Simulation summary

NiSc2Mg2 [I4/mmm, No. 139] (biaxial ε∥ = -2%, (001) plane) was studied in DFT (LDA), where its density of states within about 0.2 eV of the Fermi level equals 0.624 states/eV per atom and its mean in-plane stress, positive in tension equals -1.302 GPa.
Within DFT-PBEsol, Ag2CuSn [P2/m] (on the lattice of Ag2CuAl) is found to have a density of states within about 0.2 eV of the Fermi level of 0.277 states/eV per atom, a mean Fermi velocity of 10.39 10⁵ m/s, a Drude plasma energy (mean over directions) of 8.063 eV and a resistivity times mean free path, ρλ (mean over directions) of 9.040 10⁻¹⁶ Ω m².
Within r2SCAN+rVV10, Sc2N [P63mc, No. 186] is found to have a density of states within about 0.2 eV of the Fermi level of 0.699 states/eV per atom.
Within DFT-HSE06, Ga2AgPt2 [P-3m1, No. 164] is found to have a density of states within about 0.2 eV of the Fermi level of 0.291 states/eV per atom, a shear modulus (Hill average) of 14.49 GPa, a Young's modulus (Hill average) of 42.02 GPa, an elastic constant C11 of 166.0 GPa, an elastic constant C12 of 128.8 GPa and an elastic constant C13 of 119.4 GPa.
Within SG4, WFr2OCl5 [I4mm, No. 107] (biaxial ε∥ = +1%, (001) plane) (remark: doubtful: the average over energy may be far from the value at the Fermi level itself, and can even change the other way) is found to have a density of states within about 0.2 eV of the Fermi level of 0.522 states/eV per atom.
Li3Zn [Pm-3m, No. 221] (cell parameters taken from ZnAg3) was studied in DFT-r2SCAN, where its density of states within about 0.2 eV of the Fermi level equals 0.378 states/eV per atom and its mean Fermi velocity equals 8.334 10⁵ m/s.
L10 PtV (biaxial ε∥ = +1.5%, (100) plane) was studied in PBEsol+SOC, where its density of states within about 0.2 eV of the Fermi level equals 0.755 states/eV per atom and its mean Fermi velocity equals 4.263 10⁵ m/s.
Within TASK, LuAs2P [Pm, No. 6] (cell parameters taken from LaAs2P) is found to have a density of states within about 0.2 eV of the Fermi level of 0.026 states/eV per atom.
Ni3Sb [Pm-3m, No. 221] was studied in DFT-r2SCAN, where its density of states within about 0.2 eV of the Fermi level equals 0.864 states/eV per atom and its mean Fermi velocity equals 2.832 10⁵ m/s.
Within DFT-r2SCAN, Zr3MgN [Pmmm, No. 47] (4 GPa) is found to have a density of states within about 0.2 eV of the Fermi level of 0.514 states/eV per atom.
Within MS-PBEl, MnAsS4 [C2/m, No. 12] is found to have a density of states within about 0.2 eV of the Fermi level of 0.154 states/eV per atom, a spin polarisation near the Fermi level of -9.52 % and a largest spin moment on one atom of 2.682 μB.
Within SCAN+rVV10, GaPt2Hf [P63/mmc, No. 194] (biaxial ε∥ = +0.75%, (11-20) plane) is found to have a density of states within about 0.2 eV of the Fermi level of 0.355 states/eV per atom, an energy relative to the unstrained cell of 2.068 meV/atom and a mean in-plane stress, positive in tension of 2.574 GPa.
Within DFT-r2SCAN, LaAgCuZn3 [P-6m2] is found to have a density of states within about 0.2 eV of the Fermi level of 0.487 states/eV per atom, a Drude plasma energy (mean over directions) of 5.087 eV, a Drude plasma energy (in the basal plane) of 4.936 eV, a Drude plasma energy (along c) of 5.376 eV, a resistivity times mean free path, ρλ (mean over directions) of 12.45 10⁻¹⁶ Ω m² and a resistivity times mean free path, ρλ (in the basal plane) of 12.70 10⁻¹⁶ Ω m².
Within DFT-HSE06, NiCuHf [I4mm, No. 107] is found to have a density of states within about 0.2 eV of the Fermi level of 0.282 states/eV per atom and a mean Fermi velocity of 6.453 10⁵ m/s.
TiSc2N3 [Immm, No. 71] (cell parameters taken from Sc2ZrN3) was studied in DFT-r2SCAN, where its density of states within about 0.2 eV of the Fermi level equals 0.279 states/eV per atom.
Within DFT-HSE06, Pb2Al2KCs [P4mm, No. 99] (remark: doubtful) is found to have a density of states within about 0.2 eV of the Fermi level of 0.110 states/eV per atom.
Nb3ZrC4 [I4/mmm, No. 139] was studied in DFT (LDA), where its density of states within about 0.2 eV of the Fermi level equals 0.345 states/eV per atom.
Al4AsSe3 [I4/mmm, No. 139] was studied in DFT (LDA), where its density of states within about 0.2 eV of the Fermi level equals 0.309 states/eV per atom.
Within r2SCAN-L, InRhIrTa [I-4m2, No. 119] is found to have a density of states within about 0.2 eV of the Fermi level of 0.435 states/eV per atom and a mean Fermi velocity of 2.673 10⁵ m/s.
Within DFT-PBEsol, Ga3CoLa [I4mm, No. 107] (cell parameters taken from LaCoSi3) is found to have a density of states within about 0.2 eV of the Fermi level of 0.748 states/eV per atom, a Drude plasma energy (mean over directions) of 4.307 eV, a Drude plasma energy (in the basal plane) of 4.700 eV, a Drude plasma energy (along c) of 3.387 eV, a resistivity times mean free path, ρλ (mean over directions) of 10.63 10⁻¹⁶ Ω m² and a resistivity times mean free path, ρλ (in the basal plane) of 8.735 10⁻¹⁶ Ω m².
Rh2As [Fm-3m] was studied in r2SCAN+SOC, where its density of states within about 0.2 eV of the Fermi level equals 0.347 states/eV per atom, its mean Fermi velocity equals 8.010 10⁵ m/s, its Drude plasma energy (mean over directions) equals 6.254 eV and its resistivity times mean free path, ρλ (mean over directions) equals 10.42 10⁻¹⁶ Ω m².
Within HISS, CrMo3Ru2 [R-3m] (+1.2% biaxial strain in the (11-20) plane) is found to have a density of states within about 0.2 eV of the Fermi level of 0.514 states/eV per atom, an energy relative to the unstrained cell of 6.365 meV/atom and a mean in-plane stress, positive in tension of 5.811 GPa.
ScAu2Sb [P4/mmm] was studied in DFT-PBEsol, where its density of states within about 0.2 eV of the Fermi level equals 0.440 states/eV per atom, its mean Fermi velocity equals 6.136 10⁵ m/s, its shear modulus (Hill average) equals 28.67 GPa, its Young's modulus (Hill average) equals 79.40 GPa, its elastic constant C11 equals 147.8 GPa and its elastic constant C12 equals 99.51 GPa.
CdCa2Sr [P4mm, No. 99] was studied in DFT-HSE06, where its density of states within about 0.2 eV of the Fermi level equals 0.861 states/eV per atom.